DFT results

FeB-type hafnium monosilicide
functional: OFR2
electronic density of states near the Fermi level (within about 0.4 eV): 0.271 states/eV per atom

Fe5Li (space group P4/mmm, #123)
functional: GGA-PBEsol
remark: doubtful
C13: 67.07 GPa
C33: 180.5 GPa
C44: 55.34 GPa
largest on-site spin moment: 2.344 μ_B
VRH Poisson's ratio: 0.365
longitudinal wave velocity of the polycrystalline aggregate: 4.942 km s⁻¹

CuAgCdSnSSe3 (space group P1)
functional: r2SCAN+D3(BJ)
remark: doubtful: it includes the strain energy of another functional's geometry
E_mix (ref. Ag2CdSnSSe3 and Cu2CdSnSSe3, both Cm): -1.338 meV atom⁻¹

At2Cs2Na2O (space group I4/mmm, #139)
functional: SG4
remark: doubtful
orientationally averaged effective hole mass (harmonic average): 1.689 mₑ

AsB2P (space group P-4m2, #115), 1 + 1 superlattice
functional: r²SCAN
atomic volume: 13 Å³ per atom

S4SbSc4 (space group I4/m, #87), on the lattice of Sc4AsS4
functional: r²SCAN
resistivity ρ at 300 K: 35 μΩ cm

ordered Zr2BTe0.5Se0.5 (space group P-6m2, #187)
functional: HSE
atomic volume: 18 Å³ per atom

Rh3PtGa2 (space group P-3m1)
functional: PET-OMat-S (machine-learned potential)
atomic volume: 15 Å³ per atom

Hg4MgSeTe5Zn (space group Cm, #8)
functional: r2SCAN+D4+SOC
remark: doubtful: it includes the strain energy of another functional's geometry
E_mix (ref. Hg4Zn2SeTe5 and Hg4Mg2SeTe5, both Cm): -10.31 meV atom⁻¹

cubic double perovskite strontium aluminum tantalate, +1% biaxial strain in the (110) plane
functional: r²SCAN
strain energy Es: 2.852 meV atom⁻¹
mean biaxial stress (tension positive): 3.804 GPa

CuAl4GaO8 (space group R3m)
functional: GGA-PBEsol
E_form: -2.5 eV/atom

Sc6In3PN2 (space group C2/m)
functional: GGA-PBEsol
longitudinal wave velocity of the polycrystalline aggregate: 5.725 km s⁻¹
polycrystalline transverse sound velocity: 3.314 km s⁻¹
elastic-constant Debye temperature TD: 416.7 K

In2GeS (space group R-3m)
functional: GGA-PBEsol
elastic-constant Debye temperature TD: 188.6 K

Mo3Ta (space group Immm, #71), +3% shear strain between [010] and [001]
functional: r²SCAN
nearest-neighbor distance averaged over all atoms: 2.737 Å
shortest bond length from Ta to its first coordination sphere: 2.757 Å
maximum distance from Ta to its first-shell neighbors: 2.787 Å

Ag2LaP2Sr (space group P-3m1, #164)
functional: PET-OMAD-S (machine-learned potential)
remark: without LO-TO splitting
ω_max(Γ): 274 cm^-1

Ba2CaSiO (space group C2/m)
functional: PET-OMAD-S (machine-learned potential)
atomic volume: 27 Å³ per atom

Hg2SeTe (space group P3m1), at 0.5 GPa
functional: r²SCAN
remark: without LO-TO splitting
ω_max(Γ): 171 cm^-1

Al2Pt3Sc (space group P4/mmm, #123), on the lattice of ScIr3Al2
functional: HISS
electronic density of states near the Fermi level (within about 0.2 eV): 0.329 states/eV per atom

GeLi2MoN4 (space group I-4, #82), +1% biaxial strain in the (001) plane
functional: DD-RSH-CAM
calculated smallest valence-to-conduction band gap at the same k-point: 3.544 eV

MgCuP (space group P4/nmm)
functional: GGA-PBEsol
atomic volume: 15 Å³ per atom

HfSSe (space group P3m1, #156)
functional: rVV10
remark: without LO-TO splitting
ω_max(Γ): 308 cm^-1

cobalt mononitride (space group F-43m, #216), -4.5% uniaxial strain along [110], other dimensions held
functional: rSCAN
electronic density of states near the Fermi level (within about 0.2 eV): 0.653 states/eV per atom
mean Fermi speed: 5.330 10⁵ m/s

ordered Rb0.5Na0.5MgSb (space group P4mm, #99)
functional: WC
remark: doubtful: it includes the strain energy of another functional's geometry
E_form: -0.5 eV/atom

AlGa2Pt2 (space group P-3m1, #164)
functional: GGA-PBEsol
electronic density of states near the Fermi level (within about 0.2 eV): 0.201 states/eV per atom
VRH shear modulus G: 55.33 GPa
Young's modulus (Voigt–Reuss–Hill average): 148.6 GPa
C11: 220.5 GPa
C12: 111.4 GPa
C13: 119.2 GPa